{"compound": "Sr2VMoO6", "space_group": "Cmme", "method": "r2SCAN+U", "net magnetic moment [μB/atom]": 0.0}
{"compound": "RbGdCdS3", "space_group": "Cmcm", "method": "r2SCAN+rVV10", "net magnetic moment [μB/atom]": 0.0}
{"compound": "C16H24CoN6O12", "space_group": "P-1", "method": "r2SCAN+rVV10", "magnetisation [T]": 0.067}
{"compound": "Ba2Au6InSi", "space_group": "R-3m", "method": "DFT (r2SCAN)", "interband ε2 (0.5 eV)": 83, "interband ε2 (0.75 eV)": 49, "interband ε2 (1 eV)": 32, "interband ε2 (1.25 eV)": 21, "interband ε2 (1.5 eV)": 22, "interband ε2 (2 eV)": 13}
{"compound": "CrNi9Sb2", "space_group": "P4/mmm", "method": "DFT (r2SCAN)", "quadrupole coupling size (Sb) [MHz]": 16.8, "highest NQR line (Sb) [MHz]": 5.04}
{"compound": "V4WFe5", "space_group": "P4/mmm", "method": "DFT (r2SCAN)", "wavelength (dip in reflectance) [nm]": 560, "reflectance (dip in reflectance) [%]": 47}
{"compound": "Nb4CoGe", "space_group": "P4/mcc", "method": "DFT (r2SCAN)", "nearest neighbours (Co–Co) [Å]": 2.53, "nearest neighbours (Ge–Ge) [Å]": 2.53, "nearest neighbours (Nb–Co) [Å]": 2.58}
{"compound": "LiTl4F5", "space_group": "I4/m", "method": "r2SCAN shifted to the HSE06 gap", "onset of direct absorption at 1 per μm [eV]": 4.02, "calculated onset above band gap [eV]": 0.76, "onset of direct absorption at 10 per μm [eV]": 4.14, "direct absorption at 589 nm [per μm]": 0.00, "efficiency of an ideal solar cell 0.5 μm thick by direct absorption [%]": 0.1}
{"compound": "Ba5SbP2", "space_group": "I4/mcm", "method": "r2SCAN+rVV10", "formation energy [eV/atom]": -1.2}
{"compound": "Fe2OBr3", "space_group": "C2/m", "method": "r2SCAN+U+rVV10", "energy above hull [meV/atom]": 140, "density [g/cm³]": 4.65}
{"compound": "BaSi(AsO4)2", "space_group": "C2/m", "method": "DFT (r2SCAN)", "nearest neighbours (As–O) [Å]": 1.66, "nearest neighbours (Si–O) [Å]": 1.74, "nearest neighbours (Ba–O) [Å]": 2.75}
{"compound": "Li2CdP4O12", "space_group": "Pnma", "method": "DFT (r2SCAN)", "field gradient Vzz (Li) [×10²¹ V/m²]": -0.104, "field gradient's asymmetry (Li)": 0.89, "quadrupole coupling size (Li) [MHz]": 0.101, "highest NQR line (Li) [MHz]": 0.057, "field gradient Vzz (Cd) [×10²¹ V/m²]": 7.62, "field gradient's asymmetry (Cd)": 0.77}